Simulation summary

compound & symmetry & system & functional & remark & result \\
\hline
NaCuF3 & Pnma & - & GGA-PBEsol & doubtful: it relaxed to a cell whose proportions differ from the given one's by over 8% & elastic Debye temperature 382.1 K \\
NiAuZn3 & P2_1/m & - & r²SCAN & - & formation energy -0.2 eV/atom \\
ZrSnS2Se2 & - & Al_Sn in a sheet, under -0.5% of biaxial strain in its plane, 25% Al & GGA-PBEsol & - & height between the outermost atoms 3.209 Å; mean distance from the doped site to its 6 nearest neighbours 2.526 Å; change in area per atom 0.000 % \\
SrIr & Pnma & - & optB88-vdW & - & density of states within about 0.4 eV of the Fermi level 0.547 states/eV per atom \\
Sr2CaGa2Ge2 & Immm & - & optB88-vdW & doubtful: it includes the strain energy of another functional's geometry & formation energy -0.6 eV/atom \\
(11-20)-oriented In2Ga2AsSb3 surface & P3m1 & 8.8 Å film & r²SCAN & - & mean distance to the nearest neighbour 2.634 Å; distance between the film's outermost nuclei 7.684 Å; shortest distance between two atoms 2.440 Å \\
Ag2Cu5 & R-3m & - & EAM (force field) & - & shear modulus (Hill average) 48.17 GPa; Young's modulus (Hill average) 130.0 GPa; elastic constant C11 246.6 GPa; elastic constant C12 119.2 GPa; elastic constant C13 91.81 GPa; elastic constant C33 207.9 GPa \\
(010)-oriented CoSi surface & P2_1/c & 8.7 Å film & WC & - & density of states within about 0.2 eV of the Fermi level 0.540 states/eV per atom \\
(001)-oriented TiTaSb surface & I4/mmm & 7.1 Å film & GGA-PBEsol & - & density of states within about 0.2 eV of the Fermi level 0.717 states/eV per atom \\
(11-20)-oriented Co2Pd3Ni surface & P3m1 & 6.6 Å film & r²SCAN & - & surface energy 1.8 J/m2 \\
(100)-oriented Sn4PSe3 surface & I4/mmm & 14.5 Å film & r²SCAN & - & work function 4.3 eV \\
(100)-oriented NiPS surface & P2_1/c & 11.0 Å film & HSE & - & work function 5.2 eV \\
Mg5SSe4 & Immm & - & HSE & - & formation energy -1.4 eV/atom \\
Mg2VNi9 & P4/mmm & Ti substituting for V, 1 in 4 & GGA-PBEsol & - & substitution energy -0.7 eV \\
Ga4Se3S & Cm & 2D sheet, 1 layer & rev-vdW-DF2 & - & mean electron effective mass 0.18 m_e \\
(110)-oriented Zr3PdZn2 surface & P4/mmm & 9.4 Å film & HISS & - & density of states within about 0.2 eV of the Fermi level 0.763 states/eV per atom \\
Sb4AsTe7 & P-3m1 & P_As, 1 in 4 & LDA & doubtful: it includes the strain energy of another functional's geometry & substitution energy 0.5 eV \\
LaBiO2Br2 & P4mm & - & evGW0@r2SCAN & - & calculated band gap 3.4 eV \\
Ta3Mo3C4 & P4mm & Ta_Mo^0 (site 1 of 3), 40-atom cell, from the pure elements & r²SCAN & - & formation energy -0.7 eV \\
LiO2Cl & - & Br substituting for Cl in a sheet, 1 in 8 & HSEsol & doubtful & ionization energy 6.2 eV \\
HgZn4STe4 & Imm2 & - & Stillinger-Weber (force field) & - & volume 28 Å³/atom \\
Ca4IrZn & C2/c & - & HSE & - & calculated band gap 0.0 eV \\
AuAsTe & P21/c & (001) surface, 12.9 Å film & HSE & doubtful: it includes the strain energy of another functional's geometry & surface energy 0.4 J/m2 \\
MoIr2 & Pnma & - & GGA-PBEsol & - & density of states within about 0.4 eV of the Fermi level 0.544 states/eV per atom \\